First-principles data

Within hybrid DFT (HSE06), a neutral S-on-Se antisite (next to 4 Zn) in Cd2Zn3S2Se3 (Cm) (30-atom cell) is found to have a calculated widest DOS gap near the Fermi level EF of 1.752 eV and a calculated energy gap between occupied and unoccupied states of 1.752 eV.
Within DFT (PBEsol), a (001)-oriented film of BiAlO3 (~10 Å thick, indexed on the ordered crystal's axes, outermost Bi replaced by Y) is found to have an IP of 5.68 eV.
Ga_Zn in silver tetraiodozincate (#31) (1 out of 4) was studied in DFT (r2SCAN), where its energy of substitution equals 1.30 eV.
Ti_Hf (site 2 of 2) in Hf2Zr2WC5 (#160) (16.7% Ti-doped) was studied in r2SCAN-L (remark: doubtful: the cells may differ in a second way, such as a distortion that only some of them made, so their differences needn't come from the stated change), where its density of electronic states g(E) within roughly 0.4 eV on either side of the Fermi level equals 0.207 states/eV per atom.
Within DFT (r2SCAN), F substituting for O in NbO (Pm-3m) (1 in 12) is found to have a density of electronic states g(E) within roughly 0.4 eV on either side of the Fermi level of 0.447 states/eV per atom.
Within DFT (PBEsol), Cd substituting for Bi in Bi2Se3O10 (C2/c) (1 in 4) is found to have a calculated widest DOS gap near the Fermi level EF of 3.047 eV and a calculated energy gap between occupied and unoccupied states of 0.186 eV.
double perovskite Ba2LuSbO6 was studied in HISS, where its calculated widest DOS gap near the Fermi level EF equals 6.455 eV and its calculated energy gap between occupied and unoccupied states equals 6.455 eV.
Within DFT (PBEsol), Nb3ReSe8 (Cm) is found to have a density of electronic states g(E) within roughly 0.4 eV on either side of the Fermi level of 0.444 states/eV per atom and a highest spin moment of any atom of 0.000 μ_B.
Cs2HfBr4ClI (#107) was studied in vdW-DF-cx (remark: doubtful), where its electron band mass equals 1.44 mₑ.
Hf6GaBi2 (#189) was studied in DFT (LDA), where its density of electronic states g(E) within roughly 0.4 eV on either side of the Fermi level equals 0.421 states/eV per atom.
Within SOGGA, AlTiSiN (#186) is found to have a density of electronic states g(E) within roughly 0.2 eV on either side of the Fermi level of 0.597 states/eV per atom.
Cu2SbTe3 (Cc) was studied in DFT (r2SCAN), where its length of lattice vector a equals 7.035 Å, its cell parameter along the b axis equals 14.57 Å, its lattice parameter c equals 7.090 Å, its ρ equals 6.064 g/cm3, its mean nearest-neighbour distance equals 2.595 Å and its β angle of the conventional unit cell equals 107.9 °.
SrCaNiZn (R3m) was studied in AM05, where its average volume per atom equals 27.4 Å³ per atom.
Ga5Al3Se7S (#156) was studied in rVV10, where its Voigt–Reuss–Hill shear modulus equals 17.62 GPa, its modulus of elasticity (Hill average) equals 44.63 GPa, its elastic stiffness coefficient c11 equals 89.28 GPa and its elastic stiffness coefficient c12 equals 24.80 GPa.
The (1 0 1) surface of Gd2CoAl4Ge2 (#139) (8.0 Å thick) was studied in hybrid DFT (HSE06), where its magnetic moment per atom equals 1.72 μB per atom.
Within HSEsol, TaNbMo2S8 (#25) is found to have a density of electronic states g(E) within roughly 0.4 eV on either side of the Fermi level of 0.269 states/eV per atom.
The (0 1 0) surface of HgZn2O3 (#43) (10.2 Å thick) was studied in r2SCAN+SOC, where its conduction band minimum below the vacuum level equals 5.05 eV.
Within r2SCAN+D3(BJ), neutral H_i in KAgRuF6 (#149) (simulation box of 27 atoms) is found to have a M_tot per cell of 5 μ_B and a highest spin moment of any atom of 1.307 μ_B.
Within revPBE0, neutral V_Hg in Tl2HgSiTe4 (#121) (simulation box of 32 atoms) (remark: doubtful: a hybrid seldom loses a moment, so this one has probably kept a false state from its start) is found to have a calculated widest DOS gap near the Fermi level EF of 0.906 eV, a M_tot per cell of 0.000 μ_B and a highest spin moment of any atom of 0.000 μ_B.
Within DFT (PBEsol), Y_La in CaLaPdCu (#38) (1 out of 6) is found to have a density of electronic states g(E) within roughly 0.4 eV on either side of the Fermi level of 0.663 states/eV per atom.
Al_Sn (next to 6 Pd and 3 Pt) in PdPtSn (#189) (1 out of 9) was studied in DFT (r2SCAN), where its density of electronic states g(E) within roughly 0.4 eV on either side of the Fermi level equals 0.253 states/eV per atom.
Sc_Ta in ZrTaIr2Si2 (#11) (1 out of 4) was studied in OFR2 (remark: doubtful: it includes the strain energy of another functional's geometry), where its energy of substitution equals -1.00 eV.
Within DFT (LDA), K4NaLiP2 (#12) (remark: doubtful: it includes the strain energy of another functional's geometry) is found to have a formation enthalpy of -0.41 eV atom⁻¹.
Within DFT (PBEsol), neutral Hf_Zr (site 2 of 3) in HfZr3 (#25) (Zr-rich case, periodic cell with 32 atoms) is found to have an E_f of -0.01 eV.
S_O in Y3InO (#194) (1 out of 6) was studied in DFT (LDA) (remark: doubtful: it includes the strain energy of another functional's geometry), where its energy of substitution equals 3.31 eV.
PdCuSn (I4/mmm) was studied in hybrid DFT (HSE06) (remark: doubtful: it includes the strain energy of another functional's geometry), where its formation enthalpy equals -0.37 eV atom⁻¹.
The (1 1 0) surface of MgNi2H3 (#64) (6.0 Å thick) was studied in hybrid DFT (HSE06), where its WF equals 4.25 eV.
Within DFT (LDA), a neutral Sn interstitial in Sr5Sn3 (Fmmm) (32-atom cell, Sn-rich) (remark: doubtful: it includes the strain energy of another functional's geometry) is found to have an E_f of -0.12 eV.
Within DFT (LDA), As_Nb in hexagonal niobium diboride (1 out of 8) is found to have a density of electronic states g(E) within roughly 0.4 eV on either side of the Fermi level of 0.321 states/eV per atom.
In substituting for Ge in GeS2 (P42/nmc) (1 in 18) was studied in B3LYP (remark: doubtful: the k-mesh, or the interpolation on it, may be too coarse), where its calculated widest DOS gap near the Fermi level EF equals 1.840 eV. In experiments on undoped GeS2 (phase not stated), the band gap is 3.4 eV.
Within DFT (r2SCAN), Ti3AsSe3 (#176) is found to have an average volume per atom of 21.8 Å³ per atom.
A neutral Zn vacancy in ZnTiO3 (P-1) (30-atom cell) was studied in optB88-vdW+U, where its M_tot per cell equals 2 μ_B and its highest spin moment of any atom equals 0.612 μ_B.